formula  space group  theory  remark  bulk modulus K [GPa]  observed
cubic Fe (iron)  Fm-3m, cubic  DFT (PBEsol)  doubtful  319  Fe (Im-3m): bulk modulus = 169.8 GPa (293 K, soft)